Calculated properties

formula & system & method & remark & free energy of reaction (each gas at 1 bar, 25 °C) [eV] & free energy of reaction (each gas at 1 bar, 400 °C) [eV] & free energy of reaction (each gas at 1 bar, 900 °C) [eV] \\
\hline
organosilicate glass (SiCOH) with two methyl groups to three Si (modelled as Si27C18O45H54) & reaction Si-O + HF → Si-F + H-O of one molecule with one Si-O bond, at one 1.63 Å bond picked for a low transition state, with the attacked Si bonded to 3 O and 1 C, and the leaving O to 2 Si at an angle of 134° to the bond & r²SCAN+rVV10 & this method missed its lab check on reaction energies; the glass is a bond-switching model & 0.10 & 0.65 & 1.34 \\